DFT results

Na2RbPS4 in I-42m, #121 / PET-OMat-S (machine-learned potential) / bulk modulus K 22 GPa
MgPtPdAl intermetallic in F-43m, #216 / DFT-HSE06 / bulk modulus K 148 GPa
Mg4LiAg2 intermetallic in R-3m, #166 / DFT-PBEsol / bulk modulus K 48 GPa
KNaLi2Be4Sb2P2 in Cm / DFT-PBEsol / bulk modulus K 44 GPa
Cu2Al2Te3Se in C2 / PET-MAD-S 1.6 (machine-learned potential) / bulk modulus K 55 GPa
V5Au intermetallic in Cmmm, #65 / DFT-PBEsol / bulk modulus K 203 GPa
SrInN in P4/nmm / MACE-MPA-0 (machine-learned potential) / bulk modulus K 51 GPa
TiSi3C4 in R3m / DFT-PBEsol / bulk modulus K 205 GPa
NbRuPt2 intermetallic in P4/mmm, #123 / DFT-PBEsol / bulk modulus K 295 GPa
TaRhNi2 intermetallic in I-4m2, #119 / DFT-PBEsol / bulk modulus K 257 GPa
yttrium indium copper oxide Y2InCu3O6 in C2/m, #12 / MACE-MPA-0 (machine-learned potential) / bulk modulus K 112 GPa
potassium gold telluride KAuTe2 in P4/mbm, #127 / DFT-PBEsol / bulk modulus K 20 GPa
potassium rubidium thallium iodide K2RbTlI4 in P2/m, #10 / PET-OMat-S (machine-learned potential) / bulk modulus K 11 GPa
FePdPt2 in P4/mmm / PET-OMat-S (machine-learned potential) / bulk modulus K 183 GPa
ZrVCr4 intermetallic in F-43m, #216 / DFT (LDA) / bulk modulus K 233 GPa
Y3AsBi2 in P-3m1 / DFT-HSE06 / bulk modulus K 65 GPa
scandium titanium gallium oxide Sc2TiGaO in P4/mmm, #123 / SevenNet-0 (machine-learned potential) (remark: doubtful: it relaxed to a cell whose proportions differ from the given one's by over 8%) / bulk modulus K 97 GPa
InGa5Sb4As2 in P1, #1 / PET-OMat-S (machine-learned potential) / bulk modulus K 46 GPa
Nb2Ru5Ir in Amm2 / DFT-PBEsol / bulk modulus K 302 GPa
chromium manganese silicide CrMn2Si in Fm-3m, #225 / DFT-PBEsol / bulk modulus K 288 GPa
Nb5Mo in Cmmm / DFT-PBEsol / bulk modulus K 196 GPa
strontium zinc gallium nitride SrZnGaN in P4/nmm, #129 / DFT-PBEsol / bulk modulus K 72 GPa
Sr2PtPd3 intermetallic in R-3m, #166 / PET-MAD-S 1.6 (machine-learned potential) / bulk modulus K 92 GPa
Sc2RuIr intermetallic in Fm-3m, #225 / DFT-r2SCAN / bulk modulus K 168 GPa
Ag3WO3F3 in R3, #146 / DFT-r2SCAN / bulk modulus K 59 GPa
HfZrMo2N4 in P2/m / DFT-PBEsol / bulk modulus K 310 GPa
MgGeO3 in P21/m / rVV10 / bulk modulus K 63 GPa; vs expt.: MgGeO3 (ilmenite, R-3): bulk modulus 187 GPa (powder, isothermal, K' assumed 4, cubic anvil press XRD)
ScPdNiIn intermetallic in F-43m, #216 / MACE-MPA-0 (machine-learned potential) / bulk modulus K 107 GPa
Ti4RuAg intermetallic in P4/mmm, #123 / PET-OMat-S (machine-learned potential) / bulk modulus K 126 GPa
SiGe in P-6m2 / DFT-r2SCAN / bulk modulus K 85 GPa
Ti2Pt2GeSi in P-4m2, #115 / DFT-PBEsol / bulk modulus K 174 GPa
Ag2SiSeTe2 in Cmc2_1, #36 / PET-MAD-S 1.6 (machine-learned potential) / bulk modulus K 39 GPa